First-principles data

formula  symmetry  method  result
InGa5PBi5  P3m1, No. 156  PET-MAD-S 1.6 (machine-learned potential)  formation energy 0.0 eV per atom
NaHgBiBr3Cl3  P1, No. 1  r2SCAN+D4  computed minimum direct energy gap 3.454 eV